1. Pt3HgIn2 [P4/mmm]: HSE06 hybrid DFT (remark: doubtful: it includes the strain energy of another functional's geometry) E_form -0.43 eV per atom
2. ordered Hf0.5Zr0.5SnO4 [P422]: LAK (remark: doubtful: it includes the strain energy of another functional's geometry) E_form -2.85 eV per atom
3. La4PtPS2 [P2/m]: r2SCAN+D3(BJ) (remark: doubtful: it includes the strain energy of another functional's geometry) E_form -1.99 eV per atom
4. BaScAuTe3 [Cmcm]: DFT (PBEsol) E_form -1.13 eV per atom
5. Ti5Al11 [P4mm]: DFT-LDA (remark: doubtful: it includes the strain energy of another functional's geometry) E_form -0.43 eV per atom
6. Cs2Li4UO6 [P-3m1]: HSE06 hybrid DFT E_form -2.19 eV per atom
7. Sr4Ir4Ga2SiGe [I4mm]: DFT-LDA (remark: doubtful: it includes the strain energy of another functional's geometry) E_form -0.59 eV per atom
8. Pb3ZnSTe3 [R3m]: HSE06 hybrid DFT E_form -0.37 eV per atom
9. ordered Sr0.5Ca0.5P2O4 [Cm]: DFT-LDA (remark: doubtful: it includes the strain energy of another functional's geometry) E_form -2.26 eV per atom
10. YHfIr2 [P4/mmm]: r2SCAN meta-GGA E_form -1.00 eV per atom
11. CePtSi [P6_3/mmc]: DFT (PBEsol) E_form -1.08 eV per atom
12. InAl2B2Sb4P [Imm2]: DFT (PBEsol) E_form 0.13 eV per atom